First-principles data

## MgCd$_2$SnO$_4$ (Imm2), 15 GPa
r²SCAN results
longest Mg bond length in the first coordination shell: 1.983 Å
relative change in volume ΔV/V$_0$: -26.78 %